DFT results

compound & space group & theory & result \\
\hline
Mg₂RbCsF₆ & Fm-3m & HSE06 & calculated direct gap E_g^dir 9.03 eV \\
LiNaSe & Pnma & HSE06 & calculated direct gap E_g^dir 3.49 eV; D_calc 3.09 g/cm^3; energy above the lowest-energy combination of other phases -7 meV per atom \\
FeF3 & P63/mmc & r²SCAN+U & calculated direct gap E_g^dir 3.76 eV \\
PtRb₂I₅ & P4/mmm & HSE06 & calculated direct gap E_g^dir 0.97 eV \\
CoCuSrF₇ & C2/c & HSE06 & calculated direct gap E_g^dir 3.80 eV; D_calc 3.93 g/cm^3 \\
BiLuTe₃ & R3m & HSE06 & calculated direct gap E_g^dir 1.46 eV \\
IrSn₂KS₆ & C2/m & HSE06 & calculated direct gap E_g^dir 2.70 eV \\
ZnBe₂K₃As₃ & P-62m & HSE06 & calculated direct gap E_g^dir 1.81 eV \\